Relaxed structures from a DFT study of these cases:
- an O vacancy with added S near the interface of HfO2/SiO2 on Si(001)
- an O vacancy near the interface of HfO2/SiO2 on Si(001)

They can include metastable forms and reference structures, such as a clean host or a free molecule. Learned potentials proposed many of the starting structures, and made any amorphous part.

A periodic cell (H4Hf33O129SSi122, charge -2), relaxed in r2SCAN:
289
Lattice="10.8885 0 0 0 10.8885 0 1.0762 -0.3654 37.9438" pbc="T T T"
O 2.867 2.734 0.11
O 8.334 8.111 0.166
Si 4.043 3.861 0.294
Si 9.472 9.272 0.272
Si 1.609 1.739 0.427
Si 2.02 7.061 0.388
Si 4.121 9.39 0.441
Si 7.215 6.979 0.508
Si 7.522 1.805 0.589
Si 9.191 3.577 0.626
Si 0.256 8.156 1.549
Si 2.84 0.059 1.623
Si 8.499 0.023 1.721
Si 5.684 2.791 1.66
Si 3.041 5.468 1.725
Si 8.318 5.392 1.805
Si 5.653 8.198 1.759
Si 0.12 2.765 1.862
Si 4.284 1.388 2.987
Si 9.798 6.801 3.007
Si 1.542 9.539 3.01
Si 1.577 4.163 3.083
Si 4.356 6.807 3.141
Si 7.055 9.578 3.063
Si 9.8 1.295 3.205
Si 6.933 4.114 3.171
Si 5.647 0.036 4.385
Si 2.943 2.747 4.382
Si 8.36 2.712 4.427
Si 0.229 5.497 4.443
Si 2.925 8.196 4.382
Si 8.425 8.172 4.375
Si 5.655 5.476 4.543
Si 0.274 10.84 4.5
Si 1.625 1.378 5.794
Si 7.002 1.373 5.784
Si 4.266 4.083 5.814
Si 9.744 4.093 5.771
Si 7.074 6.846 5.808
Si 1.587 6.852 5.784
Si 4.299 9.548 5.762
Si 9.757 9.499 5.809
Si 8.38 0.006 7.105
Si 0.227 2.734 7.119
Si 5.655 2.729 7.134
Si 2.924 5.478 7.13
Si 8.408 5.455 7.147
Si 5.677 8.2 7.128
Si 2.972 0.022 7.151
Si 0.231 8.161 7.163
Si 4.331 1.378 8.524
Si 9.734 1.371 8.471
Si 1.573 4.117 8.486
Si 7.018 4.092 8.486
Si 4.308 6.82 8.486
Si 9.758 6.808 8.528
Si 1.601 9.533 8.498
Si 7.045 9.556 8.497
Si 11.081 -0.013 9.807
Si 8.366 2.724 9.83
Si 2.967 2.785 9.817
Si 5.664 5.452 9.837
Si 5.71 0.023 9.864
Si 11.104 5.439 9.869
Si 2.981 8.19 9.85
Si 8.391 8.188 9.851
Si 1.582 1.379 11.067
Si 4.332 4.108 11.248
Si 9.699 4.081 11.2
Si 1.593 6.826 11.186
Si 7.013 6.823 11.191
Si 4.386 9.53 11.219
Si 9.73 9.548 11.244
Si 7.046 1.381 11.261
Si 2.988 0.09 12.394
Si 11.074 2.641 12.422
Si 8.349 5.479 12.545
Si 8.361 -0.011 12.645
Si 5.692 2.742 12.631
Si 2.967 5.517 12.554
Si 5.731 8.161 12.63
Si 11.128 8.178 12.553
Si 1.546 4.043 13.679
Si 1.7 9.59 13.739
Si 4.304 1.324 13.923
Si 9.804 1.311 13.937
Si 9.748 6.813 13.912
Si 7.033 4.144 14.003
Si 4.254 6.9 14.008
Si 7.074 9.51 14.114
Si 2.627 2.519 15.04
Si 10.955 5.178 15.044
Si 0.59 0.148 15.168
Si 8.74 2.984 15.161
Si 3.343 8.768 15.186
Si 5.146 10.396 15.197
Si 5.716 5.647 15.311
Si 8.424 8.009 15.462
O 1.575 1.386 15.568
O 9.865 4.084 15.677
H 0.86 5.804 16.127
O 2.978 3.311 16.419
O 8.136 2.238 16.493
S 6.913 6.947 16.488
H 5.413 -0.077 16.607
O 11.328 10.249 16.614
O 4.918 5.114 16.651
O 2.602 8.632 16.685
O 9.249 8.321 16.884
Si 1.418 9.342 17.553
Si 7.823 2.72 17.997
Si 2.507 3.356 17.954
O 6.375 3.441 17.986
O 10.054 5.977 17.959
O 0.991 3.957 18.079
Si 5.205 4.548 18.128
Si 9.921 7.582 18.172
O 11.401 8.223 18.303
O 9.142 3.555 18.484
O 2.611 1.874 18.562
Si 10.445 4.54 18.617
O 3.723 4.165 18.695
O 2.103 10.218 18.734
O 7.545 1.456 18.942
O 5.851 5.526 19.263
Si 2.078 0.729 19.541
O 9.08 7.813 19.583
O 11.429 1.167 19.878
O 6.637 10.082 19.968
O 10.669 4.777 20.197
Si 7.524 0.539 20.252
O 9.1 0.206 20.516
Si 6.338 5.174 20.772
O 2.933 0.622 20.904
Si 10.38 1 21.066
O 7.788 4.531 21.067
Si 9.196 8.002 21.192
Hf 5.968 8.796 21.28
O 5.252 4.148 21.446
O 6.34 6.652 21.47
O 7.038 1.241 21.617
O 10.343 8.958 21.639
O 3.233 5.765 21.68
Hf 9.685 4.46 21.806
O 10.03 2.412 21.871
O 4.116 8.243 21.876
O 9.295 6.578 22.031
O 7.832 8.556 22
O 2.811 3.162 22.192
Si 3.864 4.37 22.207
O 1.524 7.697 22.175
O 11.049 0.288 22.361
Si 2.993 7.195 22.379
O 5.416 10.259 22.565
Hf 3.126 1.055 22.821
O 11.258 4.811 23.139
Hf 0.681 9.244 23.15
Hf 7.559 6.637 23.29
O 2.576 9.963 23.293
Hf 6.573 0.862 23.514
O 4.904 1.972 23.562
O 1.561 1.829 23.762
O 6.444 5.021 23.819
O 3.826 4.604 23.867
O 8.832 4.878 23.929
Hf 10.415 1.555 23.962
O 8.391 2.004 23.983
O 5.867 7.623 24.017
O 3.332 7.218 24.052
Hf 4.429 9.209 24.119
Hf 1.821 3.841 24.182
Hf 10.404 6.041 24.721
O 11.433 7.843 24.679
O 10.618 10.622 24.749
O 8.698 7.456 24.759
O 6.191 10.165 24.895
O 3.693 0.362 25.047
Hf 7.476 3.619 25.006
Hf 5.024 5.946 24.987
O 10.966 3.093 25.269
O 6.564 1.695 25.53
O 1.356 5.501 25.458
Hf 4.509 2.222 25.692
O 2.682 3.038 25.922
O 5.57 4.038 25.946
Hf 2.136 7.334 26.018
O 3.7 8.784 26.027
O 6.673 6.305 26.325
O 3.738 6.039 26.513
O 8.577 9.791 26.513
O 9.764 6.015 26.597
Hf 6.774 -0.22 26.755
Hf 8.277 7.614 26.762
Hf 10.496 10.431 26.799
O 1.436 0.792 26.865
O 7.978 3.78 26.898
O 1.266 9.14 26.872
Hf 3.013 10.496 26.896
O 9.906 1.468 27.044
Hf 0.921 2.731 27.163
O 4.698 0.917 27.345
O 6.492 8.829 27.562
Hf 6.49 4.94 27.887
O 9.962 7.973 28
O 1.922 6.919 28.074
O 7.253 1.158 28.188
O 10.368 3.939 28.202
O 2.212 3.818 28.332
Hf 8.854 2.518 28.374
O 4.874 3.727 28.486
Hf 3.37 5.488 28.502
O 8.007 6.198 28.542
Hf 9.938 5.882 28.737
O 5.209 6.423 28.849
O 2.753 9.739 28.87
O 10.599 10.352 28.885
Hf 11.708 8.534 28.978
Hf 5.575 1.906 29.183
O 0.905 1.891 29.358
O 7.279 3.497 29.398
Hf 5.756 8.354 29.388
O 5.395 10.511 29.656
O 3.707 1.529 29.884
O 11.04 6.964 30.11
Hf 2.341 2.994 30.206
O 9.257 1.901 30.27
O 2.884 5.141 30.389
O 7.367 8.229 30.377
Hf 3.591 10.386 30.519
Hf 10.882 0.513 30.589
O 9.522 4.681 30.747
O 4.394 8.498 30.892
O 0.905 9.382 30.89
O 5.834 2.525 31.232
Hf 7.908 3.265 31.391
O 1.931 0.878 31.605
O 1.041 3.705 31.662
Si 7.698 8.427 31.946
Si 10.56 4.52 31.966
O 3.492 3.402 32.071
O 7.059 4.95 32.078
Hf 11.152 7.889 32.148
O 9.16 7.866 32.203
O 9.865 0.12 32.282
O 2.382 7.231 32.26
O 7.45 9.974 32.32
Si 4.822 2.618 32.514
Hf 2.499 5.203 32.469
O 7.791 1.729 32.625
O 11.223 5.834 32.62
O 3.193 9.856 32.699
O 6.491 7.611 32.765
Si 8.393 0.272 32.931
O 4.247 1.131 32.871
O 4.715 5.965 32.948
Si 2.732 0.495 32.994
Hf 4.042 7.972 32.962
O 9.749 3.611 33.075
Si 6.366 5.957 33.103
O 5.431 3.326 33.849
O 11.177 8.739 33.933
O 1.913 0.796 34.315
O 2.433 5.223 34.427
O 7.178 5.852 34.512
O 8.25 0.09 34.552
Si 9.973 3.456 34.741
O 3.402 7.64 34.814
O 11.5 2.897 35.069
O 9.244 7.482 35.236
O 8.774 2.528 35.256
O 3.476 2.555 35.316
O 9.628 4.932 35.285
Si 5.104 2.813 35.386
Si 10.74 8.156 35.372
O 6.188 1.582 35.52
Si 1.948 1.968 35.455
Si 8.473 6.077 35.489
Si 2.433 6.475 35.454
Si 7.802 1.259 35.58
O 11.808 6.992 35.715
O 5.436 3.821 36.62
O 10.805 9.236 36.608
O 1.866 1.274 36.911
O 2.862 5.914 36.912
O 7.854 6.009 36.983
O 8.153 0.8 37.072
H 10.738 3.631 37.23
H 5.849 9.598 37.173
O 4.121 7.89 37.879

A periodic cell (H4Hf33O129SSi122), relaxed in r2SCAN:
289
Lattice="10.8885 0 0 0 10.8885 0 1.0762 -0.3654 37.9438" pbc="T T T"
O 2.867 2.694 0.133
O 8.329 8.079 0.191
Si 4.042 3.823 0.278
Si 9.47 9.238 0.255
Si 1.598 1.704 0.402
Si 2.012 7.016 0.359
Si 4.117 9.352 0.417
Si 7.207 6.941 0.486
Si 7.519 1.766 0.551
Si 9.192 3.544 0.596
Si 0.251 8.112 1.532
Si 2.832 0.017 1.603
Si 5.683 2.742 1.642
Si 8.488 -0.014 1.704
Si 3.032 5.428 1.709
Si 5.642 8.156 1.745
Si 0.11 2.726 1.848
Si 8.314 5.348 1.786
Si 4.281 1.338 2.967
Si 9.794 6.754 2.989
Si 1.54 9.491 2.992
Si 7.046 9.535 3.044
Si 1.571 4.118 3.065
Si 6.937 4.06 3.15
Si 4.349 6.759 3.126
Si 9.792 1.253 3.188
Si 5.637 -0.015 4.38
Si 2.939 2.695 4.372
Si 8.357 2.663 4.437
Si 0.221 5.447 4.435
Si 2.919 8.146 4.385
Si 8.414 8.123 4.366
Si 5.653 5.414 4.53
Si 0.264 10.791 4.49
Si 1.62 1.325 5.785
Si 6.991 1.316 5.782
Si 4.262 4.028 5.808
Si 9.744 4.045 5.773
Si 1.575 6.798 5.784
Si 7.065 6.786 5.798
Si 9.748 9.448 5.8
Si 4.295 9.497 5.763
Si 8.37 -0.055 7.114
Si 0.227 2.68 7.129
Si 2.919 5.423 7.136
Si 5.665 8.133 7.135
Si 2.961 -0.031 7.164
Si 5.644 2.67 7.15
Si 8.402 5.403 7.162
Si 0.215 8.107 7.177
Si 4.327 1.312 8.548
Si 9.735 1.306 8.471
Si 7.006 4.038 8.495
Si 1.576 4.062 8.495
Si 4.293 6.762 8.504
Si 1.589 9.476 8.512
Si 7.038 9.479 8.498
Si 9.751 6.75 8.554
Si 11.071 -0.077 9.836
Si 2.966 2.735 9.85
Si 8.361 2.657 9.832
Si 5.699 -0.082 9.883
Si 5.652 5.397 9.865
Si 11.118 5.386 9.899
Si 2.957 8.127 9.893
Si 8.369 8.123 9.893
Si 1.582 1.317 11.083
Si 7.055 1.278 11.237
Si 9.704 4.011 11.194
Si 6.979 6.766 11.241
Si 4.327 4.064 11.286
Si 1.582 6.772 11.26
Si 4.375 9.439 11.273
Si 9.723 9.477 11.277
Si 2.982 0.029 12.431
Si 11.071 2.58 12.443
Si 8.351 5.407 12.547
Si 5.701 2.625 12.589
Si 2.976 5.475 12.645
Si 11.087 8.114 12.64
Si 8.355 -0.078 12.681
Si 5.696 8.058 12.755
Si 1.519 3.997 13.696
Si 1.679 9.552 13.782
Si 4.308 1.281 13.938
Si 7.149 3.913 13.909
Si 9.847 1.214 13.959
Si 9.662 6.742 13.985
Si 4.179 6.852 14.208
Si 7.043 9.475 14.161
Si 2.65 2.513 15.056
O 6.222 4.591 15.078
Si 10.936 5.131 15.077
Si 0.63 0.138 15.215
Si 8.804 2.86 15.188
Si 3.299 8.778 15.259
Si 5.132 10.382 15.259
Si 8.315 7.973 15.549
O 1.621 1.374 15.623
O 9.882 4.007 15.702
Si 5.416 5.743 15.89
H 0.868 5.779 16.125
O 3.048 3.378 16.382
O 8.104 2.216 16.517
O 11.299 10.261 16.647
H 5.406 -0.068 16.657
S 6.71 7.208 16.742
O 2.575 8.659 16.755
O 9.251 8.303 16.878
Si 1.393 9.389 17.618
Si 2.533 3.45 17.924
O 6.36 3.616 17.866
O 10.067 6.003 17.941
Si 7.765 2.809 17.987
O 0.99 3.986 18.022
Si 5.216 4.767 18.05
Si 9.911 7.598 18.198
O 11.373 8.276 18.363
O 9.123 3.597 18.451
O 2.689 1.99 18.577
O 3.71 4.373 18.578
Si 10.445 4.558 18.599
O 2.089 10.325 18.735
O 7.388 1.618 18.99
O 5.852 5.628 19.282
Si 2.112 0.841 19.541
O 9.045 7.82 19.585
O 0.588 1.311 19.881
O 6.653 10.152 19.964
Si 7.518 0.626 20.244
O 10.682 4.79 20.172
O 9.122 0.339 20.384
Si 6.343 5.242 20.777
O 2.973 0.685 20.891
Si 10.386 1.09 21.029
O 7.797 4.598 21.05
Si 9.192 8.05 21.191
Hf 5.981 8.866 21.279
O 5.26 4.202 21.432
O 6.351 6.717 21.484
O 10.348 9.018 21.583
O 7.089 1.26 21.658
O 3.238 5.817 21.653
Hf 9.691 4.52 21.795
O 10.02 2.475 21.87
O 4.133 8.295 21.876
O 9.307 6.635 22.038
O 7.84 8.621 22.006
O 1.534 7.757 22.136
O 2.826 3.208 22.181
Si 3.87 4.426 22.191
O 11.022 0.338 22.321
Si 2.998 7.245 22.357
O 5.393 10.329 22.567
Hf 3.144 1.098 22.811
O 11.269 4.862 23.121
Hf 0.679 9.293 23.114
Hf 7.563 6.684 23.294
O 2.572 10.014 23.279
Hf 6.569 0.901 23.537
O 4.899 2.02 23.588
O 1.568 1.865 23.73
O 3.823 4.667 23.846
O 6.454 5.062 23.805
Hf 10.417 1.595 23.937
O 8.841 4.917 23.917
O 8.395 2.042 23.997
O 3.33 7.266 24.033
O 5.869 7.665 24.026
Hf 4.43 9.241 24.106
Hf 1.827 3.883 24.159
O 11.442 7.881 24.645
O 10.618 -0.23 24.718
Hf 10.41 6.082 24.708
O 8.707 7.493 24.761
O 6.207 10.193 24.886
O 3.706 0.393 25.048
Hf 7.492 3.662 24.999
Hf 5.031 5.979 24.974
O 10.98 3.127 25.247
O 1.362 5.534 25.445
O 6.574 1.718 25.546
Hf 4.535 2.25 25.73
O 2.704 3.058 25.883
O 5.578 4.063 25.917
Hf 2.141 7.365 25.991
O 3.705 8.82 26.012
O 6.687 6.314 26.317
O 3.742 6.07 26.493
O 8.594 9.807 26.508
O 9.77 6.034 26.585
Hf 6.809 -0.208 26.75
O 1.446 0.817 26.835
Hf 8.286 7.623 26.762
Hf 10.511 10.464 26.772
O 7.984 3.796 26.895
O 1.268 9.161 26.854
Hf 3.011 10.515 26.893
O 9.915 1.494 27.024
Hf 0.924 2.755 27.138
O 4.684 0.92 27.346
O 6.488 8.851 27.548
Hf 6.495 4.949 27.879
O 9.96 7.975 28.007
O 1.926 6.94 28.054
O 7.259 1.165 28.185
O 10.378 3.952 28.19
O 2.228 3.825 28.304
Hf 8.864 2.534 28.367
O 4.894 3.687 28.428
Hf 3.358 5.51 28.474
O 8.01 6.204 28.536
Hf 9.941 5.892 28.734
O 5.207 6.417 28.833
O 2.76 9.753 28.853
O 10.608 10.368 28.858
Hf 11.707 8.546 28.963
Hf 5.589 1.908 29.196
O 0.914 1.901 29.337
O 7.285 3.502 29.396
Hf 5.755 8.355 29.377
O 5.399 10.511 29.65
O 3.718 1.534 29.886
O 11.054 6.968 30.101
Hf 2.348 3 30.184
O 9.267 1.91 30.26
O 2.898 5.142 30.364
O 7.365 8.218 30.362
Hf 3.595 10.388 30.509
Hf 10.889 0.52 30.569
O 9.525 4.688 30.736
O 4.395 8.496 30.879
O 0.908 9.389 30.872
O 5.842 2.524 31.231
Hf 7.919 3.269 31.385
O 1.932 0.881 31.593
O 1.049 3.715 31.64
Si 7.698 8.426 31.929
Si 10.568 4.526 31.951
O 3.497 3.407 32.056
O 7.063 4.949 32.071
Hf 11.153 7.893 32.127
O 2.384 7.236 32.247
O 9.161 7.87 32.193
O 9.871 0.113 32.259
O 7.449 9.977 32.291
Hf 2.505 5.208 32.443
Si 4.82 2.619 32.504
O 7.802 1.73 32.619
O 11.225 5.84 32.611
O 3.196 9.857 32.688
O 6.494 7.613 32.756
Si 8.399 0.267 32.904
O 4.244 1.137 32.871
O 4.715 5.966 32.932
Hf 4.044 7.974 32.949
Si 2.731 0.494 32.98
O 9.76 3.608 33.058
Si 6.365 5.959 33.087
O 5.429 3.325 33.843
O 11.183 8.726 33.928
O 1.911 0.788 34.304
O 2.43 5.206 34.405
O 8.257 0.073 34.526
O 7.172 5.848 34.502
Si 9.976 3.445 34.719
O 3.405 7.625 34.808
O 11.501 2.89 35.068
O 8.783 2.514 35.248
O 9.246 7.467 35.24
O 3.479 2.539 35.327
O 9.627 4.917 35.277
Si 1.947 1.959 35.437
Si 5.106 2.795 35.368
Si 2.435 6.455 35.428
Si 10.745 8.135 35.355
Si 7.808 1.243 35.545
O 6.194 1.569 35.509
Si 8.472 6.061 35.467
O 11.815 6.978 35.721
O 5.435 3.791 36.621
O 10.799 9.21 36.606
O 1.857 1.259 36.898
O 2.863 5.875 36.889
O 8.156 0.769 37.042
O 7.853 5.982 36.968
H 10.757 3.604 37.213
H 5.851 9.559 37.155
O 4.114 7.851 37.879

A periodic cell (H4Hf33O129SSi122, charge -1, net moment 1 μB), relaxed in r2SCAN:
289
Lattice="10.8885 0 0 0 10.8885 0 1.0762 -0.3654 37.9438" pbc="T T T"
O 2.865 2.735 0.111
O 8.332 8.113 0.167
Si 4.043 3.861 0.287
Si 9.471 9.274 0.265
Si 1.605 1.74 0.419
Si 2.017 7.059 0.381
Si 4.117 9.391 0.426
Si 7.213 6.979 0.499
Si 7.521 1.807 0.577
Si 9.192 3.582 0.612
Si 0.254 8.157 1.543
Si 2.838 0.059 1.615
Si 8.496 0.025 1.714
Si 5.684 2.791 1.654
Si 3.041 5.47 1.719
Si 5.649 8.201 1.749
Si 8.319 5.393 1.798
Si 0.117 2.77 1.855
Si 4.283 1.387 2.98
Si 9.797 6.803 3.001
Si 1.541 9.54 3.003
Si 1.575 4.165 3.075
Si 4.355 6.809 3.133
Si 7.051 9.58 3.053
Si 9.798 1.299 3.197
Si 6.935 4.114 3.163
Si 5.645 0.036 4.382
Si 2.943 2.748 4.377
Si 8.36 2.713 4.43
Si 0.228 5.499 4.44
Si 2.925 8.197 4.381
Si 8.422 8.175 4.371
Si 5.655 5.476 4.537
Si 0.272 10.843 4.495
Si 1.623 1.38 5.789
Si 6.999 1.373 5.781
Si 4.265 4.086 5.809
Si 9.745 4.096 5.77
Si 7.072 6.848 5.803
Si 1.586 6.853 5.782
Si 4.299 9.55 5.76
Si 9.754 9.503 5.803
Si 8.379 0.008 7.107
Si 0.227 2.736 7.121
Si 5.653 2.732 7.135
Si 2.923 5.48 7.131
Si 8.407 5.459 7.148
Si 5.676 8.202 7.13
Si 2.97 0.025 7.15
Si 0.229 8.164 7.163
Si 4.329 1.38 8.524
Si 9.734 1.372 8.472
Si 1.573 4.119 8.487
Si 7.016 4.094 8.485
Si 4.308 6.821 8.487
Si 9.758 6.811 8.528
Si 1.598 9.537 8.497
Si 7.044 9.558 8.498
Si 11.081 -0.011 9.813
Si 8.365 2.726 9.833
Si 2.967 2.786 9.822
Si 5.663 5.454 9.842
Si 5.708 0.026 9.867
Si 11.104 5.442 9.872
Si 2.978 8.192 9.854
Si 8.39 8.19 9.857
Si 1.582 1.382 11.073
Si 9.699 4.083 11.202
Si 1.591 6.829 11.19
Si 7.012 6.825 11.196
Si 4.384 9.534 11.22
Si 9.729 9.55 11.249
Si 7.044 1.384 11.264
Si 4.331 4.11 11.252
Si 2.988 0.092 12.403
Si 11.074 2.646 12.43
Si 5.691 2.745 12.64
Si 2.966 5.519 12.56
Si 8.349 5.481 12.554
Si 5.73 8.166 12.637
Si 11.127 8.18 12.561
Si 8.358 -0.007 12.652
Si 1.546 4.046 13.688
Si 1.699 9.591 13.746
Si 4.306 1.325 13.932
Si 9.804 1.314 13.943
Si 9.748 6.816 13.921
Si 7.034 4.146 14.011
Si 4.255 6.9 14.013
Si 7.073 9.515 14.121
Si 2.628 2.522 15.05
Si 10.956 5.181 15.056
Si 0.59 0.151 15.176
Si 8.741 2.986 15.172
Si 3.343 8.767 15.195
Si 5.147 10.398 15.211
Si 5.716 5.65 15.32
Si 8.421 8.014 15.471
O 1.576 1.387 15.574
O 9.867 4.086 15.684
H 0.862 5.808 16.137
O 2.977 3.317 16.424
O 8.138 2.238 16.502
S 6.905 6.957 16.496
H 5.412 -0.077 16.621
O 11.325 10.248 16.618
O 4.915 5.118 16.656
O 2.6 8.63 16.69
O 9.246 8.327 16.891
Si 1.415 9.34 17.556
Si 7.822 2.725 18.005
Si 2.505 3.363 17.96
O 6.373 3.445 17.988
O 10.048 5.982 17.962
O 0.989 3.962 18.082
Si 5.204 4.551 18.132
Si 9.918 7.586 18.177
O 11.399 8.223 18.309
O 9.14 3.56 18.492
O 2.607 1.879 18.564
Si 10.444 4.546 18.619
O 3.723 4.168 18.702
O 2.1 10.219 18.734
O 7.544 1.464 18.952
O 5.851 5.531 19.265
Si 2.069 0.732 19.535
O 9.077 7.82 19.589
O 11.419 1.169 19.872
O 6.631 10.092 19.98
O 10.672 4.786 20.198
Si 7.517 0.551 20.263
O 9.09 0.214 20.541
Si 6.337 5.181 20.772
O 2.923 0.622 20.9
Si 10.379 1.006 21.069
O 7.788 4.541 21.073
Si 9.194 8.009 21.197
Hf 5.968 8.802 21.285
O 5.252 4.153 21.446
O 6.338 6.66 21.47
O 7.019 1.255 21.625
O 10.337 8.969 21.648
O 3.231 5.773 21.67
Hf 9.687 4.467 21.803
O 10.033 2.417 21.878
O 4.119 8.251 21.892
O 9.297 6.585 22.036
O 7.829 8.562 22.007
O 2.809 3.166 22.19
Si 3.861 4.378 22.198
O 1.524 7.706 22.174
O 11.065 0.297 22.36
Si 2.991 7.198 22.378
O 5.397 10.275 22.571
Hf 3.117 1.054 22.808
O 11.262 4.818 23.139
Hf 0.68 9.249 23.152
Hf 7.561 6.638 23.289
O 2.578 9.968 23.303
Hf 6.555 0.871 23.516
O 4.878 1.973 23.582
O 1.57 1.834 23.765
O 6.449 5.021 23.817
O 3.821 4.617 23.857
O 8.836 4.878 23.93
Hf 10.418 1.56 23.96
O 8.39 1.999 23.988
O 5.867 7.623 24.022
O 3.33 7.22 24.053
Hf 4.432 9.203 24.117
Hf 1.822 3.85 24.177
Hf 10.406 6.044 24.722
O 11.435 7.844 24.681
O 10.615 10.625 24.745
O 8.699 7.453 24.762
O 6.201 10.167 24.889
Hf 7.486 3.622 25.006
Hf 5.026 5.941 24.983
O 3.698 0.361 25.065
O 10.972 3.093 25.268
O 6.565 1.691 25.535
O 1.358 5.499 25.462
Hf 4.525 2.217 25.724
O 2.7 3.03 25.907
O 5.575 4.03 25.931
Hf 2.142 7.331 26.014
O 3.702 8.788 26.026
O 6.677 6.295 26.326
O 3.743 6.035 26.508
O 8.588 9.78 26.513
O 9.763 6.009 26.596
Hf 6.806 -0.225 26.749
Hf 8.283 7.598 26.765
Hf 10.506 10.432 26.797
O 1.441 0.789 26.855
O 7.98 3.773 26.9
O 1.271 9.137 26.872
Hf 3.008 10.488 26.905
O 9.908 1.464 27.041
Hf 0.925 2.728 27.162
O 4.681 0.907 27.353
O 6.476 8.841 27.555
Hf 6.495 4.931 27.889
O 9.964 7.96 28.005
O 1.932 6.918 28.072
O 7.251 1.152 28.185
O 10.373 3.933 28.199
O 2.223 3.809 28.323
Hf 8.861 2.514 28.379
O 4.891 3.686 28.454
Hf 3.367 5.485 28.496
O 8.009 6.192 28.543
Hf 9.94 5.874 28.746
O 5.212 6.407 28.847
O 2.762 9.736 28.87
O 10.603 10.346 28.879
Hf 0.822 8.527 28.98
Hf 5.585 1.893 29.208
O 0.909 1.884 29.349
O 7.286 3.489 29.403
Hf 5.753 8.348 29.388
O 5.4 10.51 29.667
O 3.712 1.525 29.892
O 11.051 6.953 30.107
Hf 2.342 2.988 30.205
O 9.264 1.896 30.269
O 2.894 5.127 30.382
O 7.367 8.223 30.368
Hf 3.594 10.382 30.526
Hf 10.886 0.506 30.589
O 9.526 4.681 30.738
O 4.394 8.491 30.887
O 0.908 9.376 30.886
O 5.836 2.521 31.236
Hf 7.916 3.262 31.398
O 1.93 0.873 31.604
O 1.041 3.703 31.656
Si 7.699 8.419 31.939
Si 10.563 4.52 31.96
O 3.49 3.395 32.072
O 7.06 4.945 32.075
Hf 11.154 7.885 32.148
O 9.162 7.857 32.192
O 9.868 0.111 32.277
O 2.385 7.226 32.255
O 7.453 9.966 32.312
Si 4.819 2.612 32.517
Hf 2.503 5.198 32.469
O 7.794 1.72 32.62
O 11.225 5.831 32.619
O 3.191 9.85 32.696
O 6.491 7.604 32.756
Si 8.395 0.262 32.927
O 4.246 1.124 32.869
O 4.714 5.959 32.944
Si 2.73 0.489 32.995
Hf 4.043 7.966 32.963
O 9.744 3.609 33.063
Si 6.365 5.952 33.099
O 5.432 3.323 33.847
O 11.178 8.737 33.93
O 1.911 0.791 34.314
O 2.431 5.218 34.424
O 8.249 0.083 34.547
O 7.176 5.85 34.508
Si 9.97 3.452 34.731
O 3.401 7.634 34.812
O 11.498 2.895 35.058
O 8.771 2.524 35.245
O 9.244 7.48 35.231
O 3.475 2.551 35.313
O 9.627 4.929 35.274
Si 1.946 1.968 35.448
Si 5.104 2.808 35.383
Si 10.739 8.154 35.368
O 6.187 1.577 35.517
Si 8.473 6.074 35.481
Si 2.431 6.469 35.451
Si 7.801 1.254 35.57
O 11.807 6.99 35.713
O 5.436 3.818 36.616
O 10.804 9.235 36.602
O 1.861 1.278 36.907
O 2.86 5.908 36.909
O 7.857 6.005 36.977
O 8.156 0.798 37.063
H 10.741 3.635 37.218
H 5.843 9.599 37.158
O 4.116 7.89 37.873
